According to HSE06, the (11-20) surface plane of Cd2HgSe2Te in P3m1 (8.8 Å thick film) has a theoretical smallest valence-to-conduction band gap at the same k-point of 1.841 eV. According to r2SCAN+rVV10, Ag substituting for Se (site 2 of 3) in HfSe3 in P21/m (1 in 24) (remark: doubtful) has a substitution energy E_sub of 0.5 eV. At the LDA level, substitutional iodine on the tellurium site (next to 3 Mo) in MoVS3Te in P3m1 (doped with 16.7% iodine) shows a DOS within ~0.4 eV of EF of 0.415 states/eV per atom, a degree of spin polarisation around EF of -23.14 %, a cell spin magnetic moment of 4.104 Bohr magnetons and a maximum local spin moment of 0.905 Bohr magnetons. According to r2SCAN, substitutional iridium on the vanadium site in V2AlC MAX phase in P63/mmc (substitution level 1/16) has a lattice parameter along the a axis of 2.897 Å, a lattice parameter c of 13.06 Å, an average nearest-neighbor distance at the 3-coordinate dopant site of 2.182 Å and a ΔV/V (per-atom volumes) of 0.456 %. According to PET-OMat-S (machine-learned potential), substitutional copper on the iridium site in Ru4Ir in R-3m (substitution level 1/7) has a substitution energy E_sub of 0.7 eV. According to PBEsol, a neutral copper-on-antimony antisite defect in Cu3SbTe4 in I-42m (simulation box of 40 atoms) has a DOS within ~0.4 eV of EF of 0.467 states/eV per atom. According to r2SCAN, substitutional ruthenium on the iron site in Ba3MgFe2O9 in P-3m1 (substitution level 1/6) has a lattice parameter along the a axis of 5.597 Å, a lattice parameter c of 6.870 Å, an average nearest-neighbor distance at the 6-coordinate dopant site of 1.967 Å and a ΔV/V (per-atom volumes) of 1.028 %. At the r2SCAN+SOC level, substitutional gallium on the indium site (next to 4 As) in In5AlP4As2 in P-4m2 (substitution level 1/20) (remark: doubtful: it includes the strain energy of another functional's geometry) shows a substitution energy E_sub of -0.1 eV. At the PBEsol level, Sr6Pt2Au in P-31m shows a volume per atom of 37 Å³ per atom. According to PBEsol, the (010) surface of Zr2NiS4 in Cm (7.3 Å film) has a theoretical band-gap energy of 0.5 eV. According to PBEsol, double perovskite LiLa2NbO6 has a GH of 55.17 GPa, a Hill-averaged Young's modulus of 140.4 GPa, a Poisson's ratio (Hill) of 0.273, a longitudinal sound velocity vl (polycrystalline) of 5.331 km s⁻¹ and a vt (polycrystal) of 2.980 km s⁻¹. At the sX-LDA level, ordered InP0.8Sb0.2 in Imm2 shows a theoretical smallest valence-to-conduction band gap at the same k-point of 0.175 eV. According to SevenNet-l3i5 (machine-learned potential), a neutral zinc monovacancy in Sc2HfZn6 in P6/mmm (27-atom simulation cell, with respect to the elemental phases) has a formation energy E_f of 1.3 eV. According to HISS, CoSi4 in P3121 (remark: doubtful: the average over energy may be far from the value at the Fermi level itself, and can even change the other way) has a DOS within ~0.4 eV of EF of 0.168 states/eV per atom. According to r2SCAN, the (010) surface plane of SnGe2Te6 in C2/c (12.3 Å thick film) has a specific surface energy of 0.2 J/m². According to PBEsol, Co3Tl2O8 in C2/m has a bulk modulus of 155 GPa. At the WC level, substitutional cadmium on the titanium site in macedonite (PbTiO3) (substitution level 1/8) shows a theoretical largest energy gap near the Fermi level of 1.967 eV and a theoretical energy gap between occupied and unoccupied states of 0.000 eV. According to Stillinger-Weber (force field), the (10-10) surface of Cd6S2Se3Te in P31m (6.4 Å film) has a specific surface energy of 0.8 J/m². At the HISS level, CaTiN2 in Pmmn shows a theoretical smallest valence-to-conduction band gap at the same k-point of 2.530 eV. According to HSE06, the (100) surface plane of TiCo in Pnma (5.2 Å thick film) has a DOS within ~0.2 eV of EF of 0.277 states/eV per atom. At the LDA level, a neutral arsenic monovacancy (next to 4 In) in In2Al3PAs4 in R3m (40-atom simulation cell, with respect to the elemental phases) (remark: doubtful: it includes the strain energy of another functional's geometry) shows a formation energy E_f of 2.4 eV. At the N12-SX level, the (100) surface plane of Cs2MgCl4 in I4/mmm (5.1 Å thick film) shows a theoretical band-gap energy of 5.5 eV. At the PBEsol level, the (11-20) surface plane of Cd2Zn2Se3Te in R3m (4.2 Å thick film) shows a specific surface energy of 0.3 J/m². According to r2SCAN+rVV10, Pb2Sn2SeS2Te in Amm2 has a mass per unit volume of 7.012 g/cm^3, an average nearest-neighbor distance ⟨dNN⟩ of 2.748 Å, a lattice parameter along the a axis of 8.617 Å, a lattice parameter b of 4.262 Å, a lattice parameter c of 11.90 Å and an average distance from S to the nearest atom of 2.536 Å. At the AM05 level, the (11-20) surface of MgHg2ZnS4 in R3m (8.0 Å film) shows an E_vac − E_CBM of 4.0 eV. At the PBEsol level, the (110) surface plane of Ba4GaO in Pmn21 (12.4 Å thick film) shows a work function of 2.4 eV. At the r2SCAN level, the (100) surface plane of SrAg2GaS4 in I-42m (10.1 Å thick film) shows an average nearest-neighbor distance ⟨dNN⟩ of 2.412 Å, a slab thickness between the outermost nuclei of 9.455 Å and a shortest interatomic distance of 2.260 Å. At the PBEsol level, a film, in (100) orientation, of MgYAl4 (~9 Å thick ({11-20} of the parent hexagonal lattice), outermost Mg replaced by Ag) shows an average nearest-neighbor distance ⟨dNN⟩ of 2.769 Å, a thickness t measured between outermost atomic centres of 6.891 Å and a distance from a substituted site to the nearest host atom in the film of 2.809 Å. At the HSE06 level, Bi substituting for S in famatinite Cu3SbS4 in I-42m (1 in 16) shows a DOS within ~0.4 eV of EF of 0.100 states/eV per atom. At the rVV10 level, orthorhombic MoGe2 shows a theoretical band-gap energy of 0.0 eV. In the lab, MoGe2 (phase not stated) shows a band gap of 0 eV (metallic, no gap). According to HSE06, a neutral germanium-on-platinum antisite defect in LaPt4Ge12 in Im-3 (34-atom simulation cell, with respect to the elemental phases) (remark: doubtful: it includes the strain energy of another functional's geometry) has a formation energy E_f of 1.7 eV. According to MACE-MPA-0 (machine-learned potential), substitutional tin on the indium site in LaZnIn in P63mc (substitution level 1/8) has a substitution energy E_sub of -0.5 eV.